First-principles data

Y3Pd4Ge4 [Immm, #71]
functional: DFT-r2SCAN
main component Vzz of the EFG tensor at Pd: -4.19 ×10²¹ V/m²
η of the EFG at Pd: 0.23
abs(CQ) for Pd: 66.8 MHz
highest nuclear quadrupole resonance frequency of palladium: 19.8 MHz